DFT results

## wz-GaN with a cation-site In concentration of 25%, zero pressure, one Ga36In12N48 SQS
r2SCAN meta-GGA results
remark: not checked against measurements
unit-cell parameter a: 3.274 Å
c-axis lattice parameter: 5.314 Å